First-principles data

HSE06 predicts that a Li_Al center in cubic In3AlAs4 [P-43m, cubic] (alloy with ordered site occupancies) has a Li–As nearest-neighbour bond length for charge -2 of 2.45 Å and a Li dopant offset from the lattice site at q = -2 of 0.02 Å.